| Compound | Space group | Theory | Mass density [g/cm^3] | Formation energy with respect to competing phases [meV per atom] | Cohesive energy [eV atom⁻¹] | DOS at E_F [per eV per atom] |
|---|---|---|---|---|---|---|
| InTh₅As₄ | Cmcm | r²SCAN | 9.39 | 32 | 5.69 | 0.66 |